Within DD-PBE0 on HSE06 geometries, a F substitutional on O paired with a vacant O site in hafnium oxide (HfO₂) (Pca2₁) (charge 0, spin 1/2, on the O site with 3 Hf at a mean 2.10 Å and the O site with 4 Hf at a mean 2.18 Å, about C1 symmetry, nucleus: F with 3 Hf at 2.13 to 2.33 Å, part of the defect, 2.33 Å from the atom with the most spin) (remark: the electron may be partly the host's own) is found to have an isotropic ¹⁹F hyperfine coupling a of 157 MHz, an axial ¹⁹F hyperfine coupling b (A∥ = a + 2b) of 21.1 MHz and a net spin on the atom (in its Voronoi cell) of 0.054 electrons.